{"formula": "B2NP", "sg": "R3m", "case": "(11-20)-oriented surface, 5.8 Å thick film", "xc": "HSE06", "computed direct band gap [eV]": 1.757}
{"formula": "Ga4Ir2Sr3", "sg": "C2/m", "case": "(010)-oriented surface, 6.7 Å thick film", "xc": "r²SCAN", "surface formation energy [J/m²]": 1.0}
{"formula": "ordered Ba0.5Sr1.5CuAsO", "sg": "Pm", "xc": "PBEsol", "directionally averaged hole effective mass (harmonic mean) [m_e]": 0.276, "Hill-averaged shear modulus G_H [GPa]": 35.45, "Young's modulus (Voigt–Reuss–Hill average) [GPa]": 88.74, "highest Γ-point phonon frequency of the simulation cell [cm-1]": 450.5, "Ba2CuAsO–Sr2CuAsO mixing energy (P21/m endmembers as reference) [meV/atom]": 15.14, "VRH Poisson's ratio": 0.252}
{"formula": "AgCu3Pd6Sr2", "sg": "P-6m2", "xc": "MACE-MPA-0 (machine-learned potential)", "formation energy [eV atom⁻¹]": -0.4}
{"formula": "Pt2Pd5Al", "sg": "Pbam", "case": "neutral Pt vacancy, 32-atom cell, from the pure elements", "xc": "PBEsol", "formation enthalpy [eV]": 1.5}
{"formula": "wolframite-type scandium tantalate", "sg": "P2/c", "case": "point defect In_Ta, site fraction 1/8", "xc": "PBEsol", "net spin magnetisation per cell [Bohr magnetons]": 2, "maximum spin magnetic moment on a single atom [Bohr magnetons]": 0.296}
{"formula": "BaSr2CrF8", "sg": "P-1", "case": "neutral Cu interstitial, 36-atom cell", "xc": "PBEsol+U", "net spin magnetisation per cell [Bohr magnetons]": 11, "maximum spin magnetic moment on a single atom [Bohr magnetons]": 3.817}
{"formula": "Si3C", "sg": "Cmcm", "case": "neutral O interstitial, 32-atom cell", "xc": "LAK", "average DOS within approximately ±0.4 eV of the Fermi level [states/eV per atom]": 0.046}
{"formula": "SrGeV2O8", "sg": "C2/m", "case": "(100) surface, 12.6 Å film", "xc": "TPSS", "conduction band minimum below the vacuum level [eV]": 5.0}
{"formula": "Co2NiAl3", "sg": "P3m1", "xc": "PBEsol", "polycrystalline transverse sound velocity [km s⁻¹]": 3.337, "Debye temperature from elastic constants [K]": 480.4}
{"formula": "TiVO4", "sg": "Pca21", "case": "Al substituting for V, 1 in 8", "xc": "HSE06", "remark": "doubtful: the cells may differ in a second way, such as a distortion that only some of them made, so their differences needn't come from the stated change", "lattice parameter a [Å]": 5.087, "b [Å]": 5.382, "unit-cell parameter c [Å]": 9.083, "atomic volume change ΔΩ/Ω_0 [%]": -0.340}
{"formula": "Ni8Ga2Sb", "sg": "C2/m", "xc": "PBEsol", "K_0 [GPa]": 193}